DFT results

ωB97M-V/C-PCM//B3LYP-D4 gives the aqueous cleavage of the Si-C bond of Si(OH)3-CH2SiH3 (a cluster model of SiC or SiCO) by water (1 further explicit water, in pure water, direct path with no adduct) (remark: this method missed its lab check) a Gibbs energy barrier at 25 °C (largest rise from the reactants or any minimum reached first) of 197.4 kJ/mol and a log10 of the Eyring rate per bond in s⁻¹ (25 °C, in pure water) of -21.8.